Compound & Case & Method & Remark & Result \\
\hline
added Ni atom in a-Zr2Al2O7 & mean of per-cell minimum-energy sites & r2SCAN+rVV10 on r2SCAN geometries & not checked against measurements; a learned potential made the glass & transition level above valence band (+3/+2) 0.51 eV; transition level above valence band (+2/+1) 2.39 eV \\
low quartz (SiO2) & P_{Si}-Mg_{Si} pair, most favourable atomic arrangement for each defect charge & hybrid DFT (HSE06) & not checked against measurements & change in formation energy at a hydrostatic volume change of -1.5% (charge -1, Fermi level at the valence band top) 29 meV; change in formation energy at a hydrostatic volume change of +1.5% (charge -1, Fermi level at the valence band top) -30 meV; change in formation energy at -2% biaxial strain in the (001) plane (charge -1, Fermi level at the valence band top) 95 meV; change in formation energy at +2% biaxial strain in the (001) plane (charge -1, Fermi level at the valence band top) -114 meV; change in formation energy at -1% strain under uniaxial stress along [100] in the most favourable orientation (charge -1, Fermi level at the valence band top) -24 meV; change in formation energy at +1% strain under uniaxial stress along [100] in the most favourable orientation (charge -1, Fermi level at the valence band top) -69 meV \\